{"compound": "Rb₂WCl₆", "space_group": "C2/m", "method": "r2SCAN+U+rVV10 and HSE06", "ν of the strongest IR band [cm^-1]": 309, "intensity of the strongest infrared line [km/mol]": 228, "total integrated IR intensity [km/mol]": 969, "maximum polar LO phonon wavenumber [cm^-1]": 335}